Simulation summary

When the (001) surface of Sc2InN (Cmcm) (11.2 Å film) is calculated with HSE12, the electronic DOS in a window of about ±0.2 eV centered on the Fermi energy is 0.352 states/eV per atom.
We ran PBEsol on a (10-10)-oriented surface of MgLaAu4Zn2 (#166) (6.4 Å film) and found that its electronic DOS in a window of about ±0.2 eV centered on the Fermi energy is 0.473 states/eV per atom.